Simulation summary

Compound, Space group, Method, Result
MgTi2Fe8Ga, R3m, r2SCAN, volume magnetization μ_0M 1.05 T; P(E_F) -12 %
Fe1 O4 V1 Zn1, "C2/m, No. 12", r²SCAN+U, hole effective mass at 3 degrees from the direction perpendicular to the bc plane 1.2 m_e; hole eff. mass (b direction) 4.7 m_e; effective hole mass along a direction tilted 3° from the c axis 5.1 m_e
Mg41 Pr5, "I4/m, No. 87", r2SCAN, interstitial electron count per f.u. 2.94
Ba1 Ge1 O8 S2, "R-3m, No. 166", r2SCAN, VB1–VB2 splitting 1.12 eV
Ag2 Si3 Y2, "Cmcm, No. 63", r2SCAN, unscreened free-carrier plasma energy ħω_p 2.84 eV; minimum Drude plasma frequency over polarization directions 2.05 eV; lowest plasmon frequency 14.73 eV; opaque-surface solar absorptance α_sol 49 %; luminous transmittance of a 10 nm thick film 22 %; bandwidth of hyperbolic dispersion 0.00 eV
MnPd6As, P4/mmm, r2SCAN, ρλ figure of merit along the worst transport axis 16.0 ×10⁻¹⁶ Ω m²; spin polarization P of the electric current 0.0 %
Te4 Ti1 V1, "C2/m, No. 12", r²SCAN+rVV10, electron occupation of the 5p subshell per tellurium atom 4.3; occupied Te 5p band center relative to the Fermi level -2.75 eV
C18H16BrFO2, P1, r²SCAN+rVV10, density of states effective mass for electrons 6.0 m_e; effective density of states in the conduction band at 300 K 3.7e+20 cm⁻³; energy offset of the second conduction band from the first 0.01 eV; hole mass 18 m_e; density-of-states mass m_d* for holes 11 m_e; N_v at 300 K 9.2e+20 cm⁻³
Ba1 Zn3, "P63/mmc, No. 194", r2SCAN, mean Bader basin volume V_Bader of Ba 31.3 Å3; mean Bader basin volume V_Bader of Zn 23.8 Å3
Sc2VInC, P4/mmm, r2SCAN, unscreened free-carrier plasma energy ħω_p 2.15 eV; minimum Drude plasma frequency over polarization directions 2.04 eV; lowest plasmon frequency 14.51 eV; opaque-surface solar absorptance α_sol 52 %; luminous transmittance of a 10 nm thick film 24 %; bandwidth of hyperbolic dispersion 0.00 eV
RbKCoBr4, P21/m, r²SCAN+U+rVV10, electron occupation of the 4p subshell per bromine atom 5.7; barycentre of the filled part of the Br 4p band referenced to the valence band edge E_v -1.30 eV
Ba2 Rb3 S6 U1, "C2/m, No. 12", r²SCAN+rVV10, mean atomic volume 31.6 Å³/atom
Ba2 F1 O3 Sc1, "I4mm, No. 107", r2SCAN, average Bader charge of Ba 1.56 e; average Bader charge of Sc 2.04 e; average Bader charge of O -1.43 e; average Bader charge of F -0.87 e
Eu1 H2 I2 Yb1, "P4mm, No. 99", r²SCAN+U, average europium spin moment with its induced spin polarisation included 6.98 Bohr magnetons
Pa1 Rb3 Te6 Y2, "C2/m, No. 12", HSE06, calculated electronic band gap 0.00 eV
Al1 La3 Pd3, "Cmcm, No. 63", r2SCAN, mean Bader basin volume V_Bader of La 23.9 Å3; mean Bader basin volume V_Bader of Pd 26.6 Å3; mean Bader basin volume V_Bader of Al 17.0 Å3
C6H4F3N, "P212121, No. 19", r²SCAN+rVV10, first-neighbor distance r(H–N) 1.01 angstrom; first-neighbor distance r(C–H) 1.08 angstrom; first-neighbor distance r(C–F) 1.35 angstrom; first-neighbor distance r(C–N) 1.38 angstrom
La1 Pd4 Sr3, "P4/mmm, No. 123", r2SCAN, main component V_zz of the EFG tensor at La 1.93 ×10²¹ V/m²; asymmetry parameter of the electric field gradient at La 0.00; La quadrupolar coupling magnitude 9.63 MHz; highest NQR transition frequency for La 2.06 MHz
C6H12N6O9Pb, "P-1, No. 2", r²SCAN+rVV10, mean Bader basin volume V_Bader of Pb 21.1 Å3; mean Bader basin volume V_Bader of C 6.3 Å3; mean Bader basin volume V_Bader of O 15.4 Å3; mean Bader basin volume V_Bader of N 11.9 Å3; mean Bader basin volume V_Bader of H 4.4 Å3
Tl3Sc3HfSe8, R-3m, r²SCAN+rVV10, first-neighbor distance r(Hf–Se) 2.69 angstrom; first-neighbor distance r(Sc–Se) 2.70 angstrom; first-neighbor distance r(Tl–Se) 3.24 angstrom
AgOCN, P21/m, r²SCAN+rVV10, main component V_zz of the EFG tensor at Ag -19.6 ×10²¹ V/m²; asymmetry parameter of the electric field gradient at Ag 0.21; main component V_zz of the EFG tensor at C -3.32 ×10²¹ V/m²; asymmetry parameter of the electric field gradient at C 0.32; main component V_zz of the EFG tensor at O 8.71 ×10²¹ V/m²; asymmetry parameter of the electric field gradient at O 0.26
Pt1 S1, "P42/m, No. 84", r2SCAN, VB1–VB2 splitting 0.00 eV
Nb1 Ta5 Ti2, "I4/mmm, No. 139", r2SCAN, mean Bader basin volume V_Bader of Ti 11.5 Å3; mean Bader basin volume V_Bader of Ta 20.4 Å3; mean Bader basin volume V_Bader of Nb 17.7 Å3
Cr1 Mo5, "Cmmm, No. 65", r2SCAN, average Bader charge of Mo -0.05 e; average Bader charge of Cr 0.25 e
Pd6 Zn5 Zr1, "Cmmm, No. 65", r2SCAN, Zr 4d partial density of states at the Fermi level per eV per Zr atom 0.74; Pd 4d partial density of states at the Fermi level per eV per Pd atom 0.13; Zn 3d partial density of states at the Fermi level per eV per Zn atom 0.006
Ga1 Pa1 S4, "I41/amd, No. 141", HSE06, calculated electronic band gap 1.80 eV
Hf1 Ni9 Sn2, "P4/mmm, No. 123", r2SCAN, mean atomic volume 12.6 Å³/atom
CaLa2YBi4, P2/m, r²SCAN+rVV10, interband contribution to ε_2 at 0.5 eV 15; interband contribution to ε_2 at 0.75 eV 19; interband contribution to ε_2 at 1 eV 16; interband contribution to ε_2 at 1.25 eV 13; interband contribution to ε_2 at 1.5 eV 10; interband contribution to ε_2 at 2 eV 8.2
CrB-type HfPt, -, r2SCAN, C44 93.9 GPa; C55 107 GPa; C66 25.2 GPa
Au2 Mn1 Pt5, "I4/mmm, No. 139", r2SCAN, C11 275 GPa; C12 187 GPa; C13 179 GPa; C33 265 GPa; C44 70.7 GPa; C66 77.1 GPa
alpha-Bi2O2(SeO3), Aem2, r²SCAN+rVV10, C44 34.2 GPa; C55 23.8 GPa; C66 15.9 GPa
Br6 Dy1 Na3, "R3, No. 146", r²SCAN+rVV10, ΔH_f -1.93 eV atom⁻¹